Calculated properties

DFT (r2SCAN) run on tetragonal TiCu4ZnGa2 in P4/mmm finished: nearest-neighbour Cu–Ga distance = 2.54 Å, nearest-neighbour Cu–Zn distance = 2.54 Å, nearest-neighbour Ti–Cu distance = 2.64 Å
DFT (r2SCAN) run on LiCmMo2O8 in I-4 finished: nearest-neighbour Mo–O distance = 1.78 Å, d_NN(Cm–O) = 2.42 Å, nearest-neighbour Li–O distance = 2.42 Å